Calculated properties

monoclinic HgGe(PO₄)₂ (C2/m) by r2SCAN meta-GGA → Hg 5d orbital occupancy per atom 9.8, occupied Hg 5d band centre relative to the VBM -4.89 eV, Ge 4s orbital occupancy per atom 0.6, occupied Ge 4s band centre relative to the VBM -10.01 eV, Ge 4p orbital occupancy per atom 1.0, occupied Ge 4p band centre relative to the VBM -6.90 eV